Simulation summary

With r2SCAN ΔSCF on r2SCAN+rVV10 geometries, we obtain for a C atom (bonded to 3 C and As) of intact adsorbed AsH2(tBu) on bare Cu(111) slab (at a coverage of 1.14/nm²) (remark: not checked against measurements) an initial-state part of the C 1s shift (relative to C bonded to 3 C and As in gaseous AsH2(tBu), after adding the adsorbate-free surface's work function) of 1.51 eV.
With r2SCAN ΔSCF on r2SCAN+rVV10 geometries, we obtain for a C atom (bonded to 3 H and N; one of 8 alike) of intact adsorbed Sn(NMe2)4 on clean TiN(100) (at a coverage of 0.86/nm²) (remark: not checked against measurements; at best metastable, as a reacted form is lower) a ΔE$_{B}$(C 1s), initial-state part (vs. C bound to 3 H and N in gas-phase Sn(NMe2)4, adsorbate-free surface WF added) of 0.66 eV.
Calculations on a C atom (in C6H18N3Ti; bonded to 3 H and N; one of 6 alike) of the adsorbed product of the step Ti(NMe2)4 → Ti(NMe2)3* + NMe2* on bare Co(0001) (coverage 1.19 per nm²) with r2SCAN ΔSCF on r2SCAN+rVV10 geometries (remark: not checked against measurements; the product may have lower forms) yield an initial-state part of the C 1s shift (relative to C bonded to 3 H and N in gaseous Ti(NMe2)4, a mean over 8 such atoms, after adding the adsorbate-free surface's work function) of 1.68 eV.